1. Mn7Ge (space group #225): PBEsol (remark: doubtful) C44 154.7 GPa, largest atomic spin magnetic moment 1.759 μB, VRH Poisson's ratio 0.332
2. cyclododecasulfur (elemental sulfur), +1.5% biaxial strain in the (001) plane: GW (G₀W₀@r2SCAN) computed lowest direct bandgap 3.953 eV